Calculated properties

| Formula | Space group | System | Functional | Remark | Result |
|---|---|---|---|---|---|
| Ca9Bi3N2 | P-3m1 | neutral N vacancy, 28-atom cell, from the pure elements | r2SCAN | - | E_form 4.22 eV |
| La3AuGa3Ge2 | P-62m | (10-10) surface, 6.3 Å film | r²SCAN+D3(BJ)-ATM+SOC | doubtful: it includes the strain energy of another functional's geometry | surface energy γ 0.95 J/m2 |
| MnNiN2 | I-42d | (110) surface, 6.0 Å film | r2SCAN | - | mean nearest-neighbour distance 1.751 angstrom; slab thickness d between the centres of the outermost atoms 4.742 angstrom; shortest interatomic distance 1.643 angstrom |
| HfWSi | Pnma | Au substituting for Hf, 1 in 8 | r2SCAN | - | cell parameter a 6.932 angstrom; unit-cell edge length b 3.472 angstrom; lattice parameter c 8.194 angstrom; ⟨d⟩ from the doped site to its 9 NNs 2.853 angstrom; atomic volume change ΔΩ/Ω0 -0.034 % |
| Ag2GeSbS4 | Pmn21, no. 31 | - | PBEsol | - | V/N 21.0 Å3/atom |
| intermetallic Mg2NiCu | Fm-3m, no. 225 | - | r2SCAN | - | electronic density of states near the Fermi level (within about 0.2 eV) 0.409 states/eV per atom; average band velocity magnitude at EF 8.095 10⁵ m/s |
| Rb2PBr5 | I4mm | (100) surface, 15.4 Å film | WC | - | electron affinity 3.22 eV |
| MgCr6P4 | P-6m2 | - | LDA | - | electronic density of states near the Fermi level (within about 0.4 eV) 0.995 states/eV per atom; spin polarization around the Fermi energy -4.58 %; max. atomic spin moment ms 0.689 μB |
| strontium niobium oxide Sr4Nb3O10 | I4/mmm, no. 139 | - | r2SCAN | - | electronic density of states near the Fermi level (within about 0.4 eV) 0.253 states/eV per atom |
| V4N3 | I4/mmm | Ti substituting for V (5-fold site), 1 in 20 | PBEsol | - | electronic density of states near the Fermi level (within about 0.4 eV) 0.641 states/eV per atom |
| InGa5As4Sb2 | Pmm2, no. 25 | Ge_Ga (site 3 of 5), site fraction 1/10 | SOGGA11 | - | substitution energy E_sub 1.02 eV |
| intermetallic Ta5W4Pd | P4/mmm, no. 123 | - | r²SCAN+SOC | - | electronic density of states near the Fermi level (within about 0.4 eV) 0.722 states/eV per atom |
| strontium calcium copper fluoride SrCa2CuF8 | P-1, no. 2 | neutral H_i, 36-atom host supercell, chemical potentials taken from the elemental phases | HSE06 | doubtful: it includes the strain energy of another functional's geometry | E_form 0.92 eV |
| CaAuZn3 | C2/c | In substituting for Au, 1 in 6 | r²SCAN+D3(BJ)-ATM | - | substitution energy E_sub 0.81 eV |
| tungsten arsenide W5As4 | I4/m, no. 87 | (110) slab, 20.3 Å thick | rev-vdW-DF2 | - | work function Φ 4.26 eV |
| zirconium telluride Zr5Te4 | I4/m, no. 87 | (001) slab, 7.6 Å thick | r2SCAN | - | surface energy γ 1.18 J/m2 |